Calculations on the (001) facet of YScS₃ (Pnma) with r2SCAN+rVV10 yield a surface energy of 1.0 J/m2.